Computed values

6H-SiC (space group P63mc), started as P63mc (form 1) / revPBE (remark: doubtful: it includes the strain energy of another functional's geometry) / total-energy difference E − E_P3m1: -0.31 meV per atom